Computed values

monoclinic Ta2PdS6 in C2/m, Ru-on-Ta substitution (Ru_Ta), 1 in 6 | r2SCAN+D3(BJ)+SOC | substitution energy: 3.47 eV
Pd3In7 in Im-3m, Sb substituting for Pd, 1 in 12 | MACE-MPA-0 (machine-learned potential) | substitution energy: 1.79 eV
rhombohedral Sb in R-3m, Hf substituting for Sb, 1 in 54 | N12 | substitution energy: 0.62 eV
InAl2As2Sb in P3m1, Sn substituting for As (site 3 of 4), 1 in 12 | BEEF-vdW (remark: doubtful: it includes the strain energy of another functional's geometry) | substitution energy: 1.56 eV
hexagonal LaIr3Pt2 in P6/mmm, K-on-La substitution (K_La), 1 in 6 | r2SCAN+rVV10+SOC (remark: doubtful) | substitution energy: 4.73 eV
tetragonal V5S4 in I4/m, Na-on-vanadium substitution (Na_V) (7-fold site), 1 in 15 | HSE06 (remark: doubtful: it includes the strain energy of another functional's geometry) | substitution energy: 1.91 eV
monoclinic TiPtS2Se2 in Pm, I-on-Se substitution (I_Se) (next to 1 Pt and 2 Ti), 1 in 8 | rVV10 | substitution energy: -0.11 eV
Ca4Rh3H12 in Im-3m, F substituting for H (1-fold site), 1 in 24 | SevenNet-0 (machine-learned potential) | substitution energy: -3.15 eV
orthorhombic CdHg6SeTe6 in Imm2, In-on-Hg substitution (In_Hg) (site 1 of 3), 1 in 12 | r2SCAN | substitution energy: -0.12 eV
delafossite CuInO2 in R-3m, Na-on-Cu substitution (Na_Cu), 1 in 13 | r2SCAN | substitution energy: -1.45 eV
rhombohedral Pt3Se4 in R-3m, P-on-Se substitution (P_Se) (site 2 of 2), 1 in 16 | r2SCAN+rVV10 | substitution energy: -0.08 eV
tetragonal Ca2Zn2In in P4/mbm, Mg-on-In substitution (Mg_In), 1 in 6 | r2SCAN+SOC (remark: doubtful: it includes the strain energy of another functional's geometry) | substitution energy: 0.68 eV
cubic Y2O3 in Ia-3, Ba-on-Y substitution (Ba_Y) (site 1 of 2), 1 in 16 | SevenNet-0+D3(BJ) (machine-learned potential) | substitution energy: 4.23 eV
orthorhombic Pd2Al in Pnma, Si-on-Al substitution (Si_Al), 1 in 8 | MACE-MPA-0 (machine-learned potential) | substitution energy: 0.49 eV
orthorhombic NbMoB2 in Amm2, Ta-on-Nb substitution (Ta_Nb), 1 in 7 | PBEsol | substitution energy: -0.02 eV
YB6 in Pm-3m, F substituting for B, 1 in 24 | SG4 (remark: doubtful: it includes the strain energy of another functional's geometry) | substitution energy: 0.00 eV
monoclinic Ag2In2GeO6 in C2/m, N-on-O substitution (N_O) (4-fold site), 1 in 18 | HSE06 (remark: doubtful: it includes the strain energy of another functional's geometry) | substitution energy: 4.95 eV
MgCd3SeTe3 in Amm2, As substituting for Se, 1 in 4 | r2SCAN | substitution energy: 2.11 eV
cubic Ru3Sn7 in Im-3m, Fe-on-Sn substitution (Fe_Sn) (7-fold site), 1 in 28 | optB88-vdW (remark: doubtful: it includes the strain energy of another functional's geometry) | substitution energy: 1.69 eV
La8SnBi4Te3 in R-3m, In substituting for Bi (site 1 of 2), 1 in 8 | r2SCAN+SOC (remark: doubtful: it includes the strain energy of another functional's geometry) | substitution energy: 1.69 eV
GaAl3Sb4 in Amm2, Te substituting for Sb (next to 4 Al), 1 in 16 | r2SCAN+D4 (remark: doubtful: it includes the strain energy of another functional's geometry) | substitution energy: 0.58 eV
monoclinic Pb3SnS4 in Pm, Sb-on-Sn substitution (Sb_Sn), 1 in 4 | SevenNet-0 (machine-learned potential) (remark: doubtful: it includes the strain energy of another functional's geometry) | substitution energy: 0.59 eV
monoclinic SiS2 in P2_1/c, Pt-on-Si substitution (Pt_Si), 1 in 12 | rVV10 | substitution energy: 3.01 eV
orthorhombic GaAlPAs in Pmm2, Zn-on-Al substitution (Zn_Al), 1 in 8 | PBEsol (remark: doubtful) | substitution energy: 1.13 eV